Simulation summary

Al5InN6 (No. 8), neutral missing Al atom (site 5 of 5), supercell size: 36 atoms, reference: pure elements / PBE / formation energy 8.81 eV
zinc-blende AlAs, neutral As-on-Al antisite, supercell size: 54 atoms, chemical potential limit: As-rich / PBE (remark: doubtful) / formation energy 1.19 eV
NbWSi4 (Cmmm), neutral Si vacancy (next to 3 Nb, 5 Si and 2 W), 36-atom cell, from the pure elements / PET-OMat-S (machine-learned potential) / formation energy 2.65 eV
BiNb6Sb (No. 200), neutral Nb-on-Sb antisite, supercell size: 32 atoms, reference: pure elements / PBE / formation energy 1.21 eV
SiC (No. 139), neutral missing C atom, (001) biaxial strain ε = +2%, 32-atom cell, Si-rich limit / PBEsol / formation energy 1.13 eV
IrCoCu2Al4 (Cmm2), neutral Ir-on-Cu antisite, 32-atom cell, from the pure elements / SevenNet-l3i5 (machine-learned potential) / formation energy -0.79 eV
Zn5MgO6 (No. 8), neutral missing O atom (site 3 of 6), supercell size: 36 atoms, reference: pure elements / PW91 (remark: doubtful: it includes the strain energy of another functional's geometry) / formation energy 4.13 eV
akimotoite (MgSiO3) (R-3), neutral Si-on-Mg antisite, 40-atom cell, from the pure elements / LDA / formation energy 6.03 eV
CrLiO2 (No. 12), neutral missing O atom, supercell size: 32 atoms, reference: pure elements / r2SCAN (remark: doubtful: it includes the strain energy of another functional's geometry) / formation energy 5.38 eV
Mg2GeSiN4 (No. 4), neutral Ge-on-Si antisite, supercell size: 32 atoms, reference: pure elements / PET-OMat-S (machine-learned potential) / formation energy 2.44 eV
InCl (No. 63), neutral interstitial H, supercell size: 24 atoms, chemical potential limit: In-rich / PBEsol / formation energy 1.38 eV
B2 TiZn (Pm-3m), neutral Zn vacancy, 32-atom cell, Zn-rich / PBEsol / formation energy 2.00 eV